{"compound": "Sr6Cu(CN2)2N3", "space_group": "P21/c", "method": "DFT (r2SCAN)", "second-order elastic constant C46 [GPa]": -5.5}
{"compound": "Sc3OsC3", "space_group": "Cmcm", "method": "DFT (r2SCAN)", "Os–C nearest-neighbor distance [Å]": 1.90, "Sc–C nearest-neighbor distance [Å]": 2.21}
{"compound": "BaMgCuGe2", "space_group": "I-4m2", "method": "DFT (r2SCAN)", "E_form [eV atom⁻¹]": -0.4}
{"compound": "CaCu8Sb4", "space_group": "I4/m", "method": "DFT (r2SCAN)", "average interband ε₂ between 800 and 2500 nm": 24}
{"compound": "Cs4CaMn3F12", "space_group": "Im-3m", "method": "hybrid DFT (HSE06)", "calculated electronic band gap [eV]": 6.0}
{"compound": "Ca5PtAg2", "space_group": "Pbam", "method": "DFT (r2SCAN)", "number of electrons in occupied 5d states per Pt atom": 9.6, "DOS-weighted average of E − E_F over occupied Pt 5d states [eV]": -3.18, "number of electrons in occupied 4d states per Ag atom": 9.9, "DOS-weighted average of E − E_F over occupied Ag 4d states [eV]": -5.04}
{"compound": "La3Ni2As2N3", "space_group": "I4/mmm", "method": "DFT (r2SCAN)", "intraband plasma frequency [eV]": 2.95, "√⟨v_F²⟩ [×10⁵ m/s]": 3.80, "interconnect figure of merit ρλ [×10⁻¹⁶ Ω m²]": 23.5, "minimum unscreened plasma frequency [eV]": 1.12, "largest principal value of ω_p [eV]": 3.53, "figure of merit ρλ along the optimal transport axis [×10⁻¹⁶ Ω m²]": 16.5}
{"compound": "Fe3RhIr12", "space_group": "P4/mmm", "method": "DFT (r2SCAN)", "total magnetic moment per atom [μ_B/atom]": 0.0}
{"compound": "CePt2In", "space_group": "P63/mmc", "method": "DFT (r2SCAN)", "Pt–In nearest-neighbor distance [Å]": 2.78, "Ce–Pt nearest-neighbor distance [Å]": 3.06}
{"compound": "RbYMnWO6", "space_group": "P21", "method": "r2SCAN+U shifted to the HSE06 gap", "photon energy hν at the 1 per micron onset of direct absorption [eV]": 3.56, "calculated absorption threshold measured from the band-gap energy [eV]": 0.13, "photon energy hν at the 10 per micron onset of direct absorption [eV]": 3.75, "direct optical absorption coefficient α at λ = 589 nm [per μm]": 0.00, "theoretical maximum power conversion efficiency of a 0.5 μm thick solar cell from direct absorption [%]": 1.0}
{"compound": "La2CoGa6", "space_group": "Fm-3m", "method": "DFT (r2SCAN)", "EFG V_zz (La) [×10²¹ V/m²]": 0.06, "quadrupole asymmetry parameter for lanthanum": 0.00, "magnitude of C_Q(La) [MHz]": 0.282, "maximum lanthanum nuclear quadrupole resonance (NQR) frequency [MHz]": 0.060, "EFG V_zz (Co) [×10²¹ V/m²]": 0.03, "EFG V_zz (Ga) [×10²¹ V/m²]": -0.80}
{"compound": "Na2PuBr6", "space_group": "Pnnm", "method": "r2SCAN+U", "number of electrons in occupied 6d states per Pu atom": 2.3, "number of electrons in occupied 5f states per Pu atom": 4.9, "barycentre of the filled part of the Pu 5f band referenced to the valence band edge E_v [eV]": -1.75, "number of electrons in occupied 4p states per Br atom": 5.4, "barycentre of the filled part of the Br 4p band referenced to the valence band edge E_v [eV]": -1.16}